DFT results

## TiSi2 (Cmcm), jump of one host Si atom into a neighboring Si vacancy, 3.13 Å jump with fractional vector 0.5, -0.19, 0, from the 4c Si site whose nearest neighbor is Si at 2.38 Å to the 4c Si site whose nearest neighbor is Si at 2.51 Å
PBEsol + a wind-force scattering model results
remark: the same calculation in r2SCAN missed its lab check; the scattering model may not suit this case; its sign is often wrong in transition metals
wind effective charge–resistivity product K for current along the hop direction (negative if the atom is pushed with the electrons): -102 μΩ cm

## the gas-phase dissociation GaEtCl2⁺ → GaEtCl + Cl⁺
ωB97M-V//ωB97X-D3(BJ) results
remark: not checked against measurements
reaction energy for dissociation at 0 K: 7.65 eV

## a single Mo adatom on Cu(100) with Ru in a quarter of its top layer
RPBE results
remark: not checked against measurements; the adatom is metastable, as it's lower once it enters or rearranges the surface; it may sink or react before it hops; the slab's magnetism may be an artefact; the added element's arrangement is assumed
minimum activation energy for surface diffusion by hopping: 0.957 eV
activation energy for adatom exchange with a surface atom: 0.299 eV

## CsCl-type osmium monosilicide
RPBE + Boltzmann transport with electron-phonon scattering results
remark: the same calculation in r2SCAN missed its lab check
ρph(295 K): 4.91 μΩ cm
phonon-limited electron mean free path at 295 K, calculated as ρλ divided by the phonon-limited resistivity: 31.2 nm

## solution-phase reaction Cl2 + In(OH)2(AsH2)(H2O) → AsH2Cl + InCl(OH)2(H2O) (solvent: water), undissociated molecules at 1 mol/L in pure water, no explicit solvent
r²SCAN-D4/SMD//B3LYP-D4 results
remark: checked against only a few measurements
free-energy change ΔG from reactants to products at 25 °C: -257.9 kJ mol⁻¹

## Si(110):H with one H on every top-layer Si atom, after uptake of 1.6 HF per nm², removal of one surface atom as SiF2(g), 1.25 nm² cell
RPBE//r²SCAN+rVV10 results
remark: not checked against measurements; a rebuilt layer, which a real surface needn't reach; an upper bound
ΔE_removal at the most favorable site found, with any ligands drawn from the surface: 0.94 eV

## α-TeO2 (P41212), As on O's site
HSE06 results
closest arsenic–oxygen distance, charge state +3: 1.77 angstrom
distance of the As atom from the lattice site, charge +3: 1.02 angstrom
closest arsenic–oxygen distance, charge state +1: 1.88 angstrom
distance of the As atom from the lattice site, charge +1: 0.67 angstrom
closest arsenic–tellurium distance, charge state -1: 2.50 angstrom
distance of the As atom from the lattice site, charge -1: 0.62 angstrom

## transition state of the gas-phase reaction MoO2Br2 + Si(OH)(NH2)3 → MoO2(OSi(NH2)3)Br + HBr, singlet path; second reactant: a molecular model of a silanol on nitride; surface modeled: silicon nitride
ωB97X-D3(BJ) results
remark: another of the model's groups binds in the highest saddle, which may lie too low
H···Br separation in the nascent bond: 1.59 angstrom
Mayer bond order between the bond-forming H and Br atoms: 0.67

## Ni(CH2CHCH2)(CH2CHCH)(ads) → Ni(CH2CHCH2)(ads) + CH2CHCH(ads) on mixed-terminated (Al/Ni) NiAl(110)
harmonic transition-state theory on r²SCAN+rVV10//rev-vdW-DF2 results
remark: the same calculation in rev-vdW-DF2 missed its lab check on barriers; the saddle has no imaginary mode on a rigid slab
log10(k1/s⁻¹), forward step, T = 200 °C: 6.3
log10(k1/s⁻¹), forward step, T = 300 °C: 7.5
log10(k1/s⁻¹), forward step, T = 400 °C: 8.3
log10 of the reverse rate constant in s⁻¹ at 300 °C, per site at unit coverages: 8.4

## an isolated pair of neutral P and Ni atoms, lowest electronic state found, positive if the Ni end is positive
scalar-relativistic r²SCAN results
permanent dipole moment (PDM) at R = 1.1 Å: 0.41 D
permanent dipole moment (PDM) at R = 1.2 Å: 0.87 D
permanent dipole moment (PDM) at R = 1.3 Å: 1.22 D
permanent dipole moment (PDM) at R = 1.4 Å: 1.06 D
permanent dipole moment (PDM) at R = 1.5 Å: 1.36 D
permanent dipole moment (PDM) at R = 1.6 Å: 1.62 D

## an extra O atom in amorphous Ta75Si25, in one cell, at the most stable site, with nearby atoms Ta 2.11, Ta 2.11, Ta 2.14, Ta 2.16, Ta 2.16 Å away
r2SCAN results
remark: a learned potential made the glass
QTAIM charge on O: -1.36 e
estimated partial volume per O atom: 4.1 Å3
maximum host-atom displacement (Ta atom): 0.70 angstrom

## fragmentation of gaseous Si2H5(NiPr2) into SiH2(NiPr2) and SiH3⁻ upon electron capture, parent molecule: (diisopropylamino)disilane
CCSD(T)//ωB97X-D3(BJ) results
remark: not checked against measurements
thermodynamic energy threshold E_thr at 0 K: 1.76 eV

## hydroxylated monoclinic ZrO2(-111), with 4.5 bridging OH per nm², O atom (in Cl2HHfO; bonded to H and Hf, and to Zr of the surface) of the adsorbed product of the step O-HfCl3* + H2O → O-HfCl2(OH)* + HCl (earlier: HfCl4 binds at O-H and loses Cl as HCl), coverage 0.75 per nm²
r²SCAN ΔSCF on r²SCAN+rVV10 geometries results
remark: its lab check passed, but had no case like this; the product may have lower forms
BE(O 1s) relative to E_vac of the surface prior to adsorption (single-line experimental calibration): 535.95 eV
O 1s core-level shift with respect to the substrate line: 1.29 eV
O 1s BE shift from the substrate line (initial-state part only): 0.22 eV
O 1s core-level shift from the substrate line (final-state part only): 1.07 eV

## isolated neutral Mn–Ru atom pair, lowest electronic state found, head-on collision, by centre-of-mass energy
scalar-relativistic ωB97M-V results
remark: not checked against measurements
r_min at 1000 eV: 0.598 angstrom
r_min at 3000 eV: 0.4173 angstrom

## bare AlN(10-10) surface, C atom (in CH3; bonded to 3 H, and to Al of the surface) of reacted SiMe3(NMe2) (split into C4H12NSi (on Al and N) and CH3 (on Al)), coverage 1.08 per nm²
HSE06 ΔSCF on r²SCAN+rVV10 geometries results
remark: its lab check passed, but had no case like this; other products may be lower
BE(C 1s) relative to E_vac of the surface prior to adsorption (single-line experimental calibration): 288.03 eV

## gaseous Sc(MeCp)2, name: bis(methylcyclopentadienyl)scandium
binary-encounter-Bethe (BEB) theory on Hartree-Fock orbitals with an ωB97M-V threshold results
remark: not checked against measurements; Hartree-Fock's electronic state may differ from DFT's
⟨σ_ion v⟩ for Maxwellian electrons at kT_e = 2 eV: 2.6e-15 m³/s
⟨σ_ion v⟩ for Maxwellian electrons at kT_e = 3 eV: 1.2e-14 m³/s
⟨σ_ion v⟩ for Maxwellian electrons at kT_e = 5 eV: 5.6e-14 m³/s
⟨σ_ion v⟩ for Maxwellian electrons at kT_e = 10 eV: 2.4e-13 m³/s